Computed values

Cu self-diffusion along the Σ11 (332)[1-10] symmetric tilt grain boundary in fcc Cu
functional: r2SCAN
remark: this method missed its lab check
formation energy of the Cu vacancy: 0.63 eV
formation energy of the Cu self-interstitial: 0.76 eV